| compound | symmetry | system | method | remark | result |
|---|---|---|---|---|---|
| orthorhombic ZrNbO4 | Pmmm | - | r2SCAN+rVV10 | - | D(E) averaged from about 0.4 eV below to about 0.4 eV above E_F 0.418 states/eV per atom |
| cubic NbCo2Ag | Pm-3m | - | DFT (r2SCAN) | - | D(E) averaged from about 0.4 eV below to about 0.4 eV above E_F 0.724 states/eV per atom; energy per atom referenced to the Fm-3m atomic arrangement -14.12 meV atom⁻¹ |
| La3MnSb5 | P63/mcm | on the lattice of La3TiSb5 | DFT (PBEsol) | doubtful | D(E) averaged from about 0.4 eV below to about 0.4 eV above E_F 0.516 states/eV per atom |
| tetragonal La5Ga2Sn | I4/mcm | - | SCAN+rVV10 | - | D(E) averaged from about 0.4 eV below to about 0.4 eV above E_F 1.017 states/eV per atom |
| Ti4Ag3Au5 | I4mm | I4mm order with 30% unlike pairs | vdW-DF3-opt2 | - | D(E) averaged from about 0.4 eV below to about 0.4 eV above E_F 0.454 states/eV per atom |
| PtNi | R-3m | no spin | DFT (PBEsol) | - | D(E) averaged from about 0.4 eV below to about 0.4 eV above E_F 1.963 states/eV per atom; total energy relative to the FM-initialised calculation 51.42 meV per Ni atom |
| hexagonal Sc3Ti3FeBiSb | P-62c | - | DFT (PBEsol) | - | D(E) averaged from about 0.4 eV below to about 0.4 eV above E_F 1.098 states/eV per atom; spin polarisation in the vicinity of the Fermi level 4.65 %; maximum local spin moment 0.911 Bohr magnetons; energy per atom referenced to the P-6 atomic arrangement 1.703 meV atom⁻¹ |
| orthorhombic MnFe8Pd2Ni | Pmm2 | +2.4% axial strain along [001] at fixed cross-section | DFT (r2SCAN) | - | D(E) averaged from about 0.4 eV below to about 0.4 eV above E_F 0.746 states/eV per atom; spin polarisation in the vicinity of the Fermi level -59.46 %; maximum local spin moment 3.252 Bohr magnetons |